First-principles data

## Sb$_{6}$As$_{8}$Te$_{21}$ [P31c, #159], no spin
r2SCAN+rVV10 results
energy of formation: 0.0 eV per atom

## Ag$_{3}$SbS$_{4}$ [C2, #5]
r2SCAN+rVV10 results
energy of formation: -0.2 eV per atom

## Sr$_{3}$KN$_{8}$ [P4/mmm, #123]
r2SCAN+rVV10 results
energy of formation: -0.6 eV per atom

## AlTa$_{2}$Ti$_{2}$C$_{3}$ [R$\bar{3}$m, #166]
r²SCAN results
energy of formation: -0.8 eV per atom

## CuNb$_{2}$O$_{6}$ (copper niobate) [I222, #23]
r2SCAN+U results
energy of formation: -2.5 eV per atom

## Sn$_{4}$SbTe$_{2}$ [R$\bar{3}$m, #166], no spin
r²SCAN results
energy of formation: -0.1 eV per atom

## Ti$_{4}$N$_{5}$ [P$\bar{4}$m2, #115]
r²SCAN results
energy of formation: -1.7 eV per atom

## TaMg$_{2}$Cu$_{3}$O$_{6}$ [P6$_{3}$/mcm, #193]
r²SCAN results
energy of formation: -2.1 eV per atom